DFT results

ordered Sn0.25Ge0.25Si0.5Se2 (space group Pmmm) was studied in GGA-PBEsol, where its enthalpy of formation equals -0.06 eV/atom.